First-principles data

crystal  system  functional  remark  Arrhenius activation energy at 400 °C, relative to the adsorbed state [eV]  lg(k/s⁻¹) for the reaction starting from the adsorbed state, 400 °C  base-10 logarithm of the reactive sticking coefficient, 400 °C
Cu(110) (clean surface)  reaction [C6H6N]* + MoO2Cl2 → Cl* + [C6H6N]MoO2Cl at a full inhibitor layer of aniline (bound by aniline → C6H6N* + ½ H2; 3.7 per nm²), 1.08 nm² surface unit cell, gas-phase pressure of 10 Pa  transition-state theory on optB88-vdW//r2SCAN+rVV10  not checked against measurements; from a constrained structure, not a true saddle; the top may be a constrained point on the way into the layer; with estimated vibrations  0.70  7.0  -4.7